| compound | space group | case | method | remark | E_f [eV] |
|---|---|---|---|---|---|
| NbMo3Al2C2 | P3m1 | neutral Al-on-Mo antisite (site 3 of 3), 32-atom cell, from the pure elements | vdW-DF3-opt1 | doubtful: it includes the strain energy of another functional's geometry | 0.99 |
| monoclinic Y2Cu2Ga | C2/m, monoclinic | neutral Y_i center, supercell size: 35 atoms, reference: pure elements | r2SCAN+SOC | doubtful: it includes the strain energy of another functional's geometry | 3.01 |